compound	symmetry	functional	result
Na4CaH6	Cmcm	r2SCAN	hole mass along the a-axis 2.3 mₑ; b-axis hole effective mass 2.8 mₑ; hole mass parallel to the c-axis 3.7 mₑ
BaAs2S4	P21/c	r²SCAN+rVV10	hole effective mass along a* 0.94 mₑ; b-axis hole effective mass 0.99 mₑ; hole mass parallel to the c-axis 3.4 mₑ
HgMoCl5	P-1	r²SCAN+U+rVV10	b-axis hole effective mass 0.84 mₑ; m_h* (18° from c) 6.0 mₑ; m_h at 17° to the (100) plane normal 17 mₑ
Cs3RbOCl2	Immm	r²SCAN+rVV10	b-axis hole effective mass 0.33 mₑ; hole mass along the a-axis 17 mₑ